Ag (metallic silver) in Fm3̄m | DFT-PBE | average DOS within approximately ±0.2 eV of the Fermi level: 0.262 states/eV per atom | ⟨vF⟩: 14.22 10⁵ m/s | G_Hill: 28.92 GPa | modulus of elasticity (Hill average): 78.62 GPa | elastic stiffness constant C11: 113.8 GPa | elastic stiffness constant C12: 82.69 GPa; vs experiment: shear modulus 28 GPa (fcc), Young's modulus 81 GPa (fcc, 293 K), C11 124 GPa (single crystal, 300 K), C12 93.4 GPa (fcc, 298 K)